Calculated properties

Formula, Symmetry, Functional, Remark, E_form [eV per atom], expt.
W2CrMo3, Amm2, DFT-HSE06, doubtful: the reference from which the result counts may be unsound, 0.22, -
Li2SrPbP2, P-3m1, SevenNet-l3i5 (machine-learned potential), -, -0.66, -
orthorhombic PbO2, Pnma, SevenNet-0 (machine-learned potential), -, -0.82, "PbO2 (β, tetragonal, P42/mnm): formation enthalpy = -276.6 kJ/mol, or -0.9556 eV/atom (298 K)"
tetragonal RbAlO2, I-42d, DFT (LDA), doubtful: it includes the strain energy of another functional's geometry, -2.89, -
orthorhombic Ti2W3C5, Amm2, r2SCAN+D3(BJ), -, -0.18, -
tetragonal CuCdSn2Sb4, I-4, PET-OMat-S (machine-learned potential), -, 0.04, -
orthorhombic Sr2YScPt4Zn2, C222, DFT-PBEsol, -, -0.82, -
hexagonal CaPt3Cu2, P6/mmm, DFT-HSE06, -, -0.57, -
tetragonal LaIrIn5, P4/mmm, SCAN, -, -0.56, -
monoclinic Ti2H, C2/m, r2SCAN+SOC, doubtful: it includes the strain energy of another functional's geometry, -0.23, -
orthorhombic Al3Ga2P3Se3, Pmm2, DFT-PBEsol, -, -0.60, -
Ga2Al4N3As3, Pmm2, revTPSS, doubtful: it includes the strain energy of another functional's geometry, -0.52, -
MgHf2Pt2, Immm, DFT-HSE06, doubtful: it includes the strain energy of another functional's geometry, -0.92, -
SnC7Si4, P1, WC, doubtful: it includes the strain energy of another functional's geometry, 0.61, -
tetragonal Cu4As, I4/m, RPA@r2SCAN, doubtful: it includes the strain energy of another functional's geometry, 0.01, -
cubic Hf2NiAg, Fm-3m, DFT (LDA), -, -0.13, -
monoclinic BaPb2O3, C2/c, DFT-PBEsol, -, -1.65, -
tetragonal TaRhNi2, P4/mmm, MS-PBEl, doubtful: it includes the strain energy of another functional's geometry, -0.45, -
triclinic In4GaAlP2As4, P1, DFT (LDA), -, -0.27, -
rhombohedral BaScB2O6, R-3, DFT-PBEsol, -, -2.76, -
monoclinic ordered BiSbSe0.5Te2.5, C2/m, DFT (LDA), -, -0.18, -
rhombohedral NaLu2NbO6, R3, BLYP, -, -3.28, -
trigonal VSi5C6, P3m1, r2SCAN+D3(BJ)-ATM, -, -0.26, -
orthorhombic Sc5GaN6, Pmmm, DFT (LDA), doubtful: it includes the strain energy of another functional's geometry, -1.98, -
rhombohedral ordered MgSe0.8Te0.2, R3m, PET-OMat-S (machine-learned potential), -, -1.16, -
Zr4Se7S, Cm, HSE06+D3(BJ), -, -1.57, -
orthorhombic PtRh3, Pmm2, DFT (LDA), -, 0.05, -
BeAl2SiN4, I-42m, DFT-PBEsol, -, -1.36, -
orthorhombic Ta2AuAl, Cmm2, TM, -, -0.15, -
monoclinic ordered Cs1.5Rb0.5PdTe2, C2, DFT-r2SCAN, -, -0.97, -
LiH2I, P21/m, r2SCAN+D3(BJ), -, -0.77, -
tetragonal ordered Rb0.5K0.5MgSb, P4mm, DFT-r2SCAN, -, -0.73, -